Relaxed structures from a DFT study of S on N's site at the threading edge (a-type) dislocation in AlN (P63mc)

They can include metastable forms and reference structures, such as a clean host or a free molecule. Learned potentials proposed many of the starting structures, and made any amorphous part.

The defect in the dipole's cell (Al340N339S, charge -2, net moment 1 μB), relaxed in r2SCAN:
680
Lattice="26.4386 0 -0.0002 1.6211 26.9622 -0.0001 0 0 9.9566" pbc="T T T"
Al 18.762 24.657 0.002
Al 20.854 18.926 0.064
Al 19.925 21.996 0.078
N 8.974 9.059 1.827
N 22.179 16.248 1.849
N 20.803 19.021 1.845
N 23.533 19.017 1.79
N 24.338 21.879 1.816
N 22.2 0.142 1.902
N 18.925 0.169 1.901
N 25.527 0.289 1.896
N 15.592 0.367 1.903
N 2.409 0.466 1.896
N 5.716 0.627 1.899
N 12.277 0.565 1.902
N 8.994 0.68 1.902
N 20.577 2.811 1.899
N 23.812 2.836 1.899
N 17.334 2.885 1.902
N 0.658 2.963 1.899
N 3.976 3.137 1.9
N 14.03 3.067 1.904
N 7.332 3.33 1.905
N 10.679 3.295 1.905
N 19.015 5.508 1.898
N 22.189 5.481 1.896
N 25.377 5.535 1.897
N 15.813 5.618 1.903
N 2.171 5.673 1.902
N 12.532 5.835 1.911
N 5.472 5.893 1.911
N 8.979 6.253 1.937
N 20.657 8.185 1.888
N 23.718 8.194 1.887
N 17.613 8.267 1.889
N 26.77 8.296 1.888
N 14.621 8.439 1.887
N 3.329 8.487 1.884
N 11.742 8.72 1.865
N 6.198 8.776 1.86
N 19.201 10.944 1.88
N 22.183 10.891 1.877
N 25.166 10.959 1.878
N 1.673 11.142 1.88
N 16.257 11.11 1.883
N 13.357 11.349 1.879
N 4.577 11.389 1.875
N 7.478 11.623 1.863
N 10.47 11.607 1.865
N 20.702 13.61 1.866
N 23.657 13.616 1.866
N 17.778 13.778 1.875
N 26.578 13.801 1.871
N 3.048 14.038 1.876
N 14.876 14.012 1.88
N 5.978 14.239 1.874
N 11.958 14.223 1.877
N 8.971 14.302 1.874
N 19.271 16.419 1.858
N 25.069 16.44 1.852
N 1.526 16.698 1.869
N 16.385 16.683 1.877
N 4.47 16.885 1.875
N 13.455 16.875 1.88
N 7.463 16.98 1.879
N 10.472 16.977 1.88
N 17.961 19.343 1.86
N 26.369 19.343 1.855
N 2.898 19.527 1.871
N 15.019 19.528 1.879
N 5.92 19.639 1.88
N 12.013 19.642 1.883
N 8.97 19.679 1.883
N 19.884 21.978 1.879
N 16.817 22.114 1.879
N 27.535 22.101 1.868
N 4.255 22.245 1.883
N 7.406 22.329 1.888
N 10.548 22.338 1.889
N 13.685 22.265 1.888
N 22.181 24.368 1.904
N 25.604 24.572 1.887
N 18.741 24.65 1.911
N 2.487 24.77 1.889
N 15.447 24.824 1.897
N 5.752 24.917 1.892
N 8.983 24.99 1.895
N 12.202 24.958 1.896
Al 22.193 1.948 2.477
Al 18.947 1.973 2.477
Al 25.477 2.076 2.478
Al 2.349 2.249 2.479
Al 15.65 2.151 2.482
Al 5.681 2.425 2.479
Al 12.324 2.361 2.481
Al 9 2.488 2.48
Al 20.596 4.607 2.481
Al 23.791 4.632 2.481
Al 17.394 4.68 2.482
Al 0.582 4.75 2.482
Al 3.86 4.918 2.485
Al 14.137 4.852 2.487
Al 7.234 5.12 2.501
Al 10.799 5.075 2.511
Al 19.108 7.304 2.485
Al 22.189 7.277 2.483
Al 25.275 7.331 2.485
Al 16.053 7.412 2.488
Al 1.902 7.461 2.488
Al 13.056 7.601 2.492
Al 4.896 7.652 2.49
Al 10.215 7.91 2.495
Al 7.705 7.951 2.5
Al 20.678 9.979 2.482
Al 23.692 9.989 2.482
Al 17.682 10.065 2.484
Al 26.691 10.093 2.483
Al 14.73 10.241 2.484
Al 3.206 10.284 2.483
Al 6.104 10.545 2.481
Al 11.829 10.5 2.481
Al 8.97 10.757 2.48
Al 19.201 12.735 2.478
Al 22.18 12.678 2.476
Al 25.161 12.749 2.477
Al 1.657 12.941 2.478
Al 16.266 12.91 2.481
Al 13.358 13.142 2.482
Al 4.568 13.176 2.479
Al 7.487 13.373 2.483
Al 10.448 13.359 2.484
Al 20.686 15.39 2.469
Al 23.663 15.394 2.472
Al 17.77 15.576 2.478
Al 26.578 15.596 2.47
Al 3.045 15.834 2.475
Al 14.872 15.812 2.48
Al 5.986 16.014 2.481
Al 11.942 16 2.484
Al 8.967 16.073 2.483
Al 22.137 18.011 2.459
Al 19.326 18.23 2.462
Al 25.021 18.217 2.469
Al 1.46 18.496 2.465
Al 16.452 18.488 2.476
Al 4.431 18.671 2.475
Al 13.494 18.664 2.48
Al 7.452 18.762 2.479
Al 10.485 18.759 2.481
Al 23.141 20.645 2.523
Al 18.368 21.113 2.463
Al 26.034 21.113 2.46
Al 2.712 21.306 2.465
Al 15.224 21.311 2.472
Al 5.848 21.423 2.473
Al 12.102 21.427 2.476
Al 8.978 21.464 2.476
Al 20.366 23.612 2.487
Al 23.969 23.635 2.455
Al 17.057 23.884 2.466
Al 27.316 23.868 2.465
Al 4.15 24.025 2.47
Al 7.38 24.116 2.474
Al 10.585 24.126 2.475
Al 13.798 24.05 2.473
Al 22.176 26.205 2.47
Al 18.839 26.41 2.485
Al 25.516 26.356 2.471
Al 2.405 26.547 2.473
Al 15.521 26.609 2.476
Al 5.712 26.704 2.474
Al 8.984 26.785 2.476
Al 12.237 26.753 2.476
N 10.248 7.827 4.35
N 7.676 7.856 4.349
N 8.967 10.726 4.336
N 20.674 15.354 4.347
N 23.663 15.373 4.348
N 22.137 17.994 4.314
N 19.263 18.155 4.33
N 25.02 18.197 4.344
N 23.158 20.725 4.292
N 18.942 1.997 4.391
N 22.195 1.977 4.389
N 25.483 2.112 4.386
N 15.648 2.172 4.394
N 2.353 2.283 4.388
N 12.316 2.391 4.396
N 5.685 2.454 4.394
N 8.999 2.513 4.395
N 20.596 4.621 4.386
N 23.792 4.649 4.385
N 17.395 4.695 4.389
N 0.581 4.772 4.385
N 3.856 4.942 4.391
N 14.139 4.871 4.394
N 7.243 5.149 4.399
N 10.771 5.115 4.4
N 19.112 7.3 4.378
N 22.189 7.276 4.377
N 25.271 7.33 4.376
N 16.065 7.402 4.377
N 1.888 7.454 4.374
N 4.863 7.627 4.368
N 13.084 7.576 4.371
N 17.675 10.045 4.372
N 20.676 9.965 4.371
N 23.695 9.976 4.37
N 26.697 10.077 4.37
N 14.722 10.216 4.373
N 3.211 10.263 4.37
N 6.108 10.515 4.359
N 11.823 10.47 4.363
N 19.187 12.707 4.364
N 22.18 12.656 4.361
N 25.17 12.729 4.362
N 1.672 12.917 4.367
N 16.245 12.88 4.37
N 13.34 13.115 4.37
N 4.583 13.152 4.365
N 10.438 13.336 4.359
N 7.494 13.351 4.358
N 17.745 15.536 4.363
N 26.591 15.571 4.357
N 3.061 15.81 4.364
N 14.851 15.783 4.37
N 5.996 15.996 4.365
N 11.929 15.981 4.368
N 8.965 16.058 4.366
N 1.47 18.475 4.354
N 16.422 18.458 4.366
N 13.479 18.649 4.372
N 4.439 18.659 4.367
N 7.455 18.754 4.371
N 10.48 18.751 4.373
N 18.266 21.106 4.368
N 26.071 21.125 4.353
N 2.728 21.311 4.369
N 15.201 21.314 4.383
N 5.854 21.427 4.376
N 12.095 21.43 4.38
N 8.978 21.468 4.379
N 20.417 23.613 4.404
N 23.977 23.694 4.371
N 17.044 23.916 4.386
N 27.324 23.903 4.378
N 4.156 24.049 4.381
N 7.383 24.134 4.383
N 10.583 24.142 4.384
N 13.791 24.071 4.386
N 22.175 26.242 4.394
N 18.846 26.417 4.4
N 25.525 26.406 4.382
N 2.412 26.586 4.384
N 15.513 26.641 4.391
N 5.717 26.734 4.387
N 8.985 26.809 4.388
N 12.232 26.778 4.39
Al 12.547 5.838 4.948
Al 5.454 5.901 4.944
Al 8.975 6.306 4.868
Al 8.972 9.001 4.949
Al 20.764 19.131 4.87
Al 26.341 19.342 4.946
Al 20.063 21.695 4.899
Al 18.926 0.173 4.964
Al 22.2 0.155 4.958
Al 25.521 0.314 4.964
Al 15.607 0.362 4.967
Al 2.405 0.49 4.965
Al 5.715 0.646 4.965
Al 12.283 0.579 4.965
Al 8.996 0.694 4.965
Al 20.576 2.819 4.965
Al 17.337 2.895 4.966
Al 23.811 2.851 4.964
Al 0.654 2.986 4.965
Al 14.037 3.079 4.965
Al 3.971 3.16 4.964
Al 10.681 3.317 4.959
Al 7.332 3.35 4.958
Al 19.02 5.512 4.967
Al 22.189 5.488 4.966
Al 25.372 5.546 4.965
Al 15.825 5.624 4.964
Al 2.158 5.685 4.961
Al 20.658 8.184 4.97
Al 23.716 8.195 4.969
Al 17.618 8.26 4.971
Al 26.764 8.293 4.969
Al 14.629 8.424 4.972
Al 3.32 8.475 4.97
Al 6.201 8.74 4.962
Al 11.739 8.686 4.963
Al 19.197 10.935 4.971
Al 22.182 10.888 4.969
Al 25.168 10.956 4.969
Al 1.678 11.131 4.969
Al 16.25 11.094 4.971
Al 13.347 11.328 4.97
Al 4.586 11.37 4.968
Al 7.486 11.597 4.968
Al 10.458 11.579 4.968
Al 20.697 13.608 4.966
Al 23.654 13.621 4.964
Al 17.769 13.765 4.968
Al 26.582 13.795 4.965
Al 3.057 14.023 4.966
Al 14.865 13.994 4.969
Al 5.987 14.223 4.969
Al 11.946 14.205 4.971
Al 8.97 14.288 4.969
Al 22.158 16.283 4.952
Al 19.275 16.419 4.959
Al 25.058 16.444 4.961
Al 1.523 16.687 4.959
Al 16.386 16.668 4.963
Al 4.471 16.872 4.967
Al 13.452 16.861 4.97
Al 7.463 16.971 4.97
Al 10.47 16.967 4.971
Al 23.482 19.071 4.982
Al 17.988 19.326 4.955
Al 2.88 19.518 4.964
Al 15.032 19.519 4.969
Al 5.913 19.635 4.969
Al 12.018 19.636 4.972
Al 8.969 19.676 4.971
Al 24.341 21.881 5.009
Al 16.842 22.118 4.966
Al 27.525 22.107 4.965
Al 4.247 22.252 4.965
Al 7.403 22.336 4.968
Al 10.552 22.343 4.969
Al 13.695 22.27 4.97
Al 22.185 24.371 4.954
Al 18.795 24.578 4.957
Al 25.586 24.596 4.968
Al 2.475 24.791 4.964
Al 15.464 24.833 4.964
Al 5.747 24.933 4.965
Al 8.984 25.002 4.966
Al 12.208 24.97 4.966
N 11.742 8.719 6.843
N 6.198 8.777 6.838
N 8.975 9.059 6.805
N 7.478 11.623 6.841
N 10.47 11.607 6.843
N 20.7 13.604 6.845
N 23.655 13.616 6.842
N 22.17 16.233 6.816
N 19.273 16.414 6.841
N 25.051 16.469 6.837
N 1.523 16.701 6.847
N 20.792 18.961 6.792
N 23.436 19.127 6.833
N 17.978 19.342 6.846
N 26.358 19.352 6.826
N 24.41 21.95 6.848
N 22.201 0.15 6.877
N 18.927 0.162 6.883
N 15.6 0.348 6.879
N 25.532 0.302 6.876
N 2.41 0.467 6.875
N 5.716 0.627 6.878
N 12.28 0.561 6.88
N 8.995 0.679 6.881
N 20.575 2.811 6.877
N 23.812 2.839 6.877
N 17.335 2.881 6.88
N 0.66 2.968 6.877
N 3.976 3.138 6.879
N 14.033 3.061 6.882
N 7.333 3.33 6.883
N 10.68 3.293 6.883
N 19.014 5.507 6.876
N 22.189 5.481 6.874
N 25.378 5.537 6.875
N 15.813 5.617 6.882
N 2.172 5.675 6.88
N 12.534 5.833 6.889
N 5.472 5.894 6.889
N 8.979 6.253 6.915
N 20.656 8.185 6.866
N 23.718 8.195 6.866
N 17.613 8.266 6.868
N 26.77 8.297 6.866
N 14.621 8.438 6.866
N 3.329 8.489 6.862
N 19.2 10.941 6.858
N 22.183 10.89 6.856
N 25.166 10.96 6.856
N 1.672 11.146 6.858
N 16.257 11.109 6.861
N 13.357 11.349 6.857
N 4.577 11.39 6.853
N 17.778 13.775 6.854
N 26.573 13.812 6.851
N 3.047 14.04 6.854
N 14.877 14.013 6.859
N 5.978 14.239 6.852
N 11.959 14.224 6.855
N 8.971 14.302 6.852
N 16.389 16.685 6.855
N 4.469 16.884 6.853
N 13.456 16.877 6.858
N 7.463 16.98 6.857
N 10.472 16.978 6.858
N 2.891 19.524 6.85
N 15.026 19.53 6.857
N 5.918 19.638 6.859
N 12.016 19.642 6.862
N 8.97 19.679 6.862
N 20.115 21.858 6.852
N 16.87 22.109 6.87
N 27.542 22.099 6.856
N 4.256 22.244 6.862
N 7.407 22.329 6.867
N 10.552 22.337 6.869
N 13.699 22.264 6.87
N 22.187 24.374 6.888
N 18.771 24.591 6.871
N 25.618 24.613 6.877
N 2.489 24.773 6.869
N 15.455 24.816 6.875
N 5.752 24.917 6.871
N 8.984 24.989 6.874
N 12.205 24.956 6.875
Al 21.608 20.592 6.975
Al 20.686 15.38 7.446
Al 23.663 15.393 7.441
Al 26.565 15.616 7.446
Al 22.171 17.975 7.428
Al 19.315 18.201 7.436
Al 24.953 18.293 7.411
Al 1.44 18.501 7.442
Al 18.415 21.104 7.424
Al 25.971 21.126 7.403
Al 2.707 21.305 7.441
Al 15.245 21.311 7.447
Al 20.401 23.624 7.434
Al 23.986 23.609 7.438
Al 17.064 23.885 7.447
Al 27.309 23.865 7.436
Al 4.148 24.024 7.447
Al 22.185 26.207 7.447
Al 18.848 26.383 7.446
Al 18.946 1.97 7.456
Al 22.192 1.952 7.454
Al 15.653 2.142 7.457
Al 25.48 2.083 7.457
Al 2.349 2.25 7.457
Al 5.681 2.425 7.458
Al 12.326 2.359 7.459
Al 9.001 2.488 7.458
Al 20.595 4.607 7.459
Al 23.791 4.634 7.459
Al 17.394 4.678 7.461
Al 0.583 4.753 7.461
Al 14.139 4.849 7.465
Al 3.861 4.919 7.464
Al 7.234 5.12 7.479
Al 10.8 5.074 7.489
Al 19.108 7.303 7.463
Al 22.189 7.277 7.462
Al 25.275 7.332 7.463
Al 16.053 7.411 7.467
Al 1.903 7.462 7.466
Al 13.056 7.6 7.47
Al 4.896 7.653 7.468
Al 10.215 7.91 7.474
Al 7.705 7.951 7.478
Al 20.678 9.979 7.46
Al 23.693 9.989 7.459
Al 17.681 10.063 7.463
Al 26.691 10.094 7.46
Al 14.73 10.24 7.463
Al 3.205 10.286 7.46
Al 6.104 10.546 7.459
Al 11.829 10.5 7.459
Al 8.97 10.757 7.458
Al 19.199 12.73 7.457
Al 22.181 12.677 7.453
Al 25.16 12.751 7.453
Al 1.653 12.947 7.455
Al 16.265 12.909 7.459
Al 13.359 13.143 7.459
Al 4.567 13.177 7.458
Al 7.487 13.373 7.462
Al 10.449 13.359 7.462
Al 17.768 15.571 7.451
Al 3.041 15.836 7.453
Al 14.874 15.813 7.457
Al 5.985 16.014 7.459
Al 11.944 16.001 7.461
Al 8.967 16.073 7.461
Al 16.457 18.49 7.45
Al 4.426 18.671 7.452
Al 13.499 18.665 7.458
Al 7.452 18.762 7.457
Al 10.487 18.76 7.459
Al 5.848 21.422 7.451
Al 12.109 21.427 7.454
Al 8.98 21.464 7.455
Al 13.801 24.05 7.452
Al 7.381 24.116 7.452
Al 10.587 24.126 7.454
Al 25.521 26.374 7.452
Al 2.405 26.549 7.451
Al 15.524 26.605 7.454
Al 5.712 26.704 7.452
Al 8.985 26.785 7.454
Al 12.238 26.752 7.455
N 4.864 7.626 9.346
N 13.084 7.577 9.349
N 10.248 7.827 9.328
N 7.676 7.855 9.327
N 20.675 9.965 9.349
N 23.696 9.974 9.348
N 26.699 10.074 9.348
N 3.213 10.261 9.348
N 6.108 10.514 9.337
N 11.823 10.471 9.341
N 8.968 10.726 9.314
N 19.188 12.709 9.343
N 22.181 12.653 9.339
N 25.177 12.72 9.339
N 1.677 12.913 9.343
N 16.248 12.884 9.348
N 13.341 13.117 9.347
N 4.585 13.151 9.344
N 10.438 13.336 9.337
N 7.495 13.351 9.336
N 23.682 15.349 9.322
N 20.684 15.355 9.327
N 17.754 15.547 9.338
N 26.605 15.561 9.332
N 3.066 15.809 9.342
N 14.857 15.787 9.347
N 5.999 15.996 9.343
N 11.932 15.982 9.346
N 8.968 16.058 9.344
N 22.214 17.943 9.294
N 19.324 18.185 9.315
N 25.069 18.169 9.287
N 1.481 18.475 9.335
N 16.452 18.464 9.341
N 13.492 18.65 9.35
N 4.445 18.658 9.345
N 7.458 18.754 9.349
S 21.83 20.953 9.311
N 18.358 21.113 9.337
N 26.083 21.115 9.321
N 2.732 21.309 9.35
N 18.944 2.002 9.369
N 22.197 1.979 9.367
N 25.481 2.109 9.366
N 15.643 2.184 9.368
N 2.352 2.282 9.366
N 12.315 2.392 9.374
N 5.685 2.453 9.372
N 8.999 2.513 9.373
N 20.597 4.622 9.364
N 23.793 4.65 9.363
N 17.395 4.697 9.366
N 0.58 4.771 9.364
N 3.856 4.941 9.369
N 14.137 4.875 9.371
N 7.243 5.148 9.377
N 10.771 5.115 9.378
N 19.112 7.301 9.356
N 22.189 7.276 9.355
N 25.272 7.33 9.354
N 16.065 7.403 9.355
N 1.889 7.453 9.352
N 17.675 10.047 9.351
N 14.723 10.218 9.351
N 10.485 18.751 9.351
N 15.227 21.31 9.353
N 5.856 21.427 9.355
N 12.104 21.429 9.358
N 8.982 21.468 9.357
N 23.963 23.631 9.37
N 20.361 23.742 9.361
N 17.049 23.922 9.366
N 27.323 23.9 9.355
N 4.156 24.048 9.359
N 7.384 24.133 9.361
N 10.585 24.141 9.362
N 13.794 24.069 9.363
N 22.185 26.249 9.372
N 25.517 26.396 9.368
N 18.83 26.455 9.362
N 2.411 26.585 9.363
N 15.512 26.643 9.368
N 5.717 26.734 9.365
N 8.985 26.808 9.367
N 12.232 26.777 9.368
Al 8.976 6.306 9.846
Al 18.923 0.18 9.938
Al 22.2 0.16 9.94
Al 25.519 0.309 9.942
Al 15.598 0.381 9.945
Al 2.404 0.49 9.943
Al 5.715 0.646 9.943
Al 12.281 0.581 9.944
Al 8.996 0.694 9.943
Al 20.577 2.822 9.944
Al 17.336 2.898 9.943
Al 23.811 2.852 9.943
Al 0.653 2.984 9.943
Al 14.034 3.085 9.943
Al 3.971 3.159 9.942
Al 10.68 3.318 9.937
Al 7.331 3.35 9.937
Al 19.02 5.513 9.945
Al 22.189 5.488 9.945
Al 25.372 5.546 9.943
Al 15.825 5.625 9.942
Al 2.158 5.684 9.939
Al 12.546 5.84 9.926
Al 5.454 5.9 9.922
Al 20.658 8.184 9.948
Al 23.717 8.194 9.947
Al 17.618 8.261 9.949
Al 26.765 8.291 9.947
Al 3.32 8.474 9.948
Al 6.201 8.739 9.94
Al 11.739 8.688 9.942
Al 8.972 9.001 9.927
Al 19.197 10.936 9.949
Al 22.183 10.885 9.948
Al 25.171 10.95 9.947
Al 1.68 11.128 9.946
Al 16.251 11.096 9.95
Al 13.347 11.329 9.948
Al 4.587 11.369 9.946
Al 7.486 11.597 9.946
Al 10.459 11.579 9.947
Al 20.699 13.604 9.946
Al 23.662 13.605 9.944
Al 17.772 13.769 9.947
Al 26.588 13.788 9.94
Al 3.059 14.022 9.943
Al 14.866 13.996 9.948
Al 5.988 14.223 9.947
Al 11.947 14.205 9.949
Al 8.97 14.289 9.948
Al 22.19 16.239 9.945
Al 19.281 16.415 9.943
Al 25.074 16.425 9.925
Al 1.529 16.685 9.935
Al 16.39 16.671 9.945
Al 4.475 16.872 9.945
Al 13.455 16.861 9.95
Al 7.465 16.971 9.948
Al 10.472 16.967 9.95
Al 23.568 19.047 9.886
Al 18.014 19.33 9.945
Al 26.352 19.333 9.921
Al 2.888 19.517 9.94
Al 15.047 19.517 9.949
Al 5.917 19.635 9.947
Al 8.973 19.676 9.949
Al 24.377 21.802 9.87
Al 16.863 22.115 9.946
Al 27.535 22.109 9.925
Al 4.25 22.252 9.942
Al 7.406 22.335 9.946
Al 10.557 22.342 9.947
Al 13.708 22.266 9.946
Al 22.169 24.388 9.936
Al 25.584 24.58 9.931
Al 2.475 24.79 9.939
Al 15.462 24.834 9.947
Al 5.748 24.933 9.943
Al 8.985 25.002 9.945
Al 12.21 24.968 9.945
Al 14.629 8.425 9.95
Al 12.025 19.635 9.95
